Simulation summary

[harmonic transition-state theory on r2SCAN+rVV10//rev-vdW-DF2] elementary step acac* + N2H4* -> Hacac* + NH2NH* on the Mo(110) surface, Hacac: acetylacetone (enol), acac: acetylacetonate (remark: the same calculation in rev-vdW-DF2 missed its lab check on barriers): log10 of the reverse reaction rate per site in s⁻¹ at unit coverages and 300 °C = 5.7
[harmonic transition-state theory on RPBE//rev-vdW-DF2] the reaction Si2* → 2 Si* on Ir(111) (remark: an earlier saddle may be higher; a reactant or product has no intact minimum): log10 of the reverse reaction rate per site in s⁻¹ at unit coverages and 300 °C = 10.0